DFT results

Compound  Symmetry  Theory  Result
Hf2MoO6  Pbcn  r2SCAN+U  cell volume per atom 12.1 A^3/atom
CoFeNi2  F-43m  DFT-r2SCAN  maximum local magnetic moment 3.00 Bohr magnetons; magnetization 1.61 T; modulus of the electron spin polarization P(EF) 72 %; energetic preference for ferromagnetism over the lowest-lying alternative ordering 129 meV per magnetic atom